Task: estimate the LAK on r²SCAN geometries result for crystalline silicon (Fd-3m) with 3.9×10²⁰ cm⁻³ of manganese impurities occupying 0.781% of the lattice sites (periodic charge-neutral doping, pristine r2SCAN lattice constants, SOC not included) (remark: not checked against measurements; the valence band edge is ill-defined).
Answer: doping-induced energy shift of the lowest VBM sublevel, majority spin -0.133 eV, spectral weight w of the lowest-lying sublevel of the majority-spin valence-band edge 77 %, dopant-induced shift ΔE of the second-lowest sublevel of the majority-spin valence-band edge 0.755 eV and majority-spin spectral weight of the second-lowest level of the split valence band edge 21 %

Task: estimate the TASK result for the N_C–H complex near the interface between SiO$_{2}$ and the polar faces of 4H-SiC (3.9 Å into the 4H-SiC from its (0001) silicon-face interface with SiO$_{2}$ (interface 1)) (remark: one site in one model; shallow levels aren't counted; the passivant doesn't stay bonded at the defect; its depth differs with its charge).
Answer: equilibrium defect charge at E$_{F}$ − E$_{V}$ = 0, referenced to the 4H-SiC valence band 2 e and q at E$_{F}$ = E$_{CBM}$ (4H-SiC) 0.00 e

Q: What does r²SCAN give for monoclinic P21/c Hf$_{0.25}$Zr$_{0.75}$O$_{2}$ doped with 3.12% Si on the cation sites (zero pressure, one Zr$_{24}$Hf$_{7}$SiO$_{64}$ SQS) (remark: not checked against measurements)?
A: The total energy relative to the ferroelectric orthorhombic phase (Pca21) is -52.7 meV per formula unit.

Task: estimate the PBEsol on rescaled r²SCAN geometries result for a free-standing (100) nanofilm (thickness 1.07 nm) of Al2 Sc1 [Fd$\bar{3}$m, cubic] (11 atomic layers, symmetric Al termination) (remark: not checked against measurements).
Answer: energy per atom relative to the bulk crystal at 0 K (excess atoms referenced to Al metal) 0.311 eV atom⁻¹ and excess energy normalised by nominal surface area (T = 0 K, extra atoms referred to aluminum metal) 1.49 J/m2

Task: estimate the PBE0-D3(BJ)//ωB97X-D3(BJ) result for the gas-phase abstraction Rh(EtCp)(chd) + Br → Rh(cyclo[CH2CHCHCHCHCH])(EtCp) + HBr (chd: 1,3-cyclohexadiene) (remark: the same calculation in ωB97M-V missed its lab check on activation energies; the saddle lies below the separated products).
Answer: ΔH‡ (298 K, doublet path, vs. separated reactants) -43.8 kJ/mol

Task: estimate the r²SCAN result for tetragonal (P42/nmc) HfO$_{2}$ co-doped with 3.12 at.% Ca and 6.25 at.% Nb (cation basis) (zero pressure, one Hf$_{29}$Nb$_{2}$CaO$_{64}$ SQS) (remark: the same calculation in r2SCAN+rVV10 missed its lab check; the tetragonal cell is distorted, and is tetragonal only on average).
Answer: total energy relative to the ferroelectric orthorhombic phase (Pca21) 52.4 meV per formula unit

Q: What does r²SCAN with HSE06 band edges give for the point defect $\mathrm{P_{O}}$ in argutite (germanium(IV) oxide) (chemical potentials referenced to the elemental phases) (remark: an unsure finite-size correction; not checked against measurements)?
A: The formation energy for E$_{F}$ in the middle of the band gap is 5.69 eV and the stable charge state q at midgap E$_{F}$ is 5 e.

Q: What does optB88-vdW//rev-vdW-DF2 give for N$_{2}$H$_{4}$(ad) → NH$_{2}$NH(ad) + H(ad) on Cp/Rh(111) (Cp precoverage 1.3 × 10¹⁴ cm⁻²) (lateral cell area: 1.57 nm²) (remark: the same calculation in rev-vdW-DF2 missed its lab check on clean surfaces' barriers; any barrier to entering the layer is left out)?
A: The energy of the activated complex relative to the reactant in the gas phase is -0.50 eV.

Task: estimate the r²SCAN+rVV10 result for Cl diffusion along the coincidence interface of Cu(111) with two sheets of graphene (12:13 coincidence cell, 16.1° rotation, graphene strained -1.5% and -1.5%) (remark: the same calculation in r2SCAN missed its lab check; an idealized interface).
Answer: E$_{segr}$ vs the solute in its ground-state site in bulk Cu (<0 = bound) -2.37 eV

Q: What does rev-vdW-DF2 give for the δ-Ni$_{2}$Si(100) slab in which one Si atom 0.6 Å below the Ni-terminated surface is replaced by Pd (b < a < c setting)?
A: The height of Pd relative to the top atomic plane of the clean surface is -0.80 Å, the displacement Δr of Pd from its nominal lattice site is 0.21 Å, the Pd–Ni nearest-neighbour distance is 2.39 Å, the atoms-in-molecules (AIM) charge of palladium is -0.33 e and the largest host-lattice atomic displacement u$_{max}$ is 0.19 Å.

Q: What does r²SCAN give for an O atom (neighbours Ga at 1.93 Å (which has 3 O), Ga at 1.93 Å (4 O), Zn at 1.96 Å (4 O), In at 2.53 Å (6 O); 2.78 Å from the defect) at an O vacancy holding one H (charge +1; as H on metal; the missing O was bonded to 1 In, 2 Ga and 1 Zn; nearest metals Ga at 1.8 Å, In at 2.3 Å, Ga at 2.8 Å, Zn at 2.9 Å and Zn at 3.2 Å) in a-In–Ga–Zn–O with cation ratio In:Ga:Zn = 1:4:1 (remark: such values missed their lab check; a learned potential made the glass; the sign means little, as η is near 1)?
A: The oxygen-17 quadrupolar coupling C_Q is 2.78 MHz and the quadrupole asymmetry parameter η is 0.98.

Q: What does r²SCAN-D4/SMD//B3LYP-D4 give for aqueous HF–H$_{3}$O⁺ etching of the Si-O bond of SiF$_{2}$-O in the ring cluster SiF$_{2}$O(SiH$_{2}$O) (model of strained SiO$_{2}$) (1 M pre-complexed etchant, +3 explicit H2O, associative route, alternative to the lowest route found) (remark: this method missed its lab check; rough, as a constrained structure stands in for a saddle)?
A: The effective activation Gibbs energy at 25 °C (maximum rise above the lowest preceding minimum, reactants included) is 33.7 kJ/mol.

Task: estimate the harmonic transition-state theory on optB88-vdW//rev-vdW-DF2 result for scission of surface-bound CCH$_{2}$CCHCHCC into surface-bound CCHCHCC and CH$_{2}$C on Ir(100) (remark: the same calculation in rev-vdW-DF2 missed its lab check on barriers; the barrier may be too low, as DFT didn't follow the whole path).
Answer: log10 of the rate constant of the forward reaction in s⁻¹ at 200 °C 2.7, log10 of the rate constant of the forward reaction in s⁻¹ at 300 °C 4.7, log10 of the rate constant of the forward reaction in s⁻¹ at 400 °C 6.1 and log10 of the reverse rate coefficient in s⁻¹ per surface site at 300 °C, for unit coverages of the reacting species 6.0

Task: estimate the r²SCAN+rVV10 result for the reaction In(CH3)3(g) → In(CH3)2* + CH3* (dissociative adsorption; In(CH3)2 goes to the N rest atom and CH3 to the In adatom) at an adatom and the nearest rest atom (bare In and bare N) on clean InN(000-1)-2×2 with In adatoms (1.30 nm² cell).
Answer: zero-point energy correction to the adsorption energy before reaction 0.00 eV and ΔZPE of reaction (separated reactants → product) 0.03 eV

Task: estimate the PBEsol on HSE06 geometries result for a $\mathrm{H_{i}}$-$\mathrm{Nb_{Zr}}$ pair in monoclinic zirconium(IV) oxide [P2$_{1}$/c, monoclinic] (charge +1, spin 1/2, about C1 symmetry, nucleus: Zr with 7 O at 2.05 to 2.26 Å, 3.54 Å from the atom with the most spin) (remark: hardly checked against measurements for such a metal; the isotropic part is numerically unsure by about 3 MHz; the isotropic part lacks core polarization).
Answer: isotropic component of the ⁹¹Zr hyperfine tensor -5.61 MHz

Task: estimate the LAK on r²SCAN geometries result for an H atom (neighbours Zn at 1.77 Å (which has 4 O), In at 2.02 Å (5 O), In at 2.14 Å (4 O); nearest O at 2.35 and 2.55 Å) at an O vacancy with one H 3.1 Å away (charge 0; as H on metal; the missing O was bonded to 3 In and 1 Zn; the metals nearest to the vacant site are In at 1.8 Å, In at 2.2 Å, In at 2.2 Å, In at 3.4 Å and In at 3.5 Å) in a-In-Zn-O (cation ratio In:Zn = 2:1) (remark: a learned potential made the glass; the structure isn't a minimum in HSE06; this form is never the stable one in HSE06).
Answer: N$_{s}$↑ − N$_{s}$↓ in the atom's PAW sphere 0.027 electrons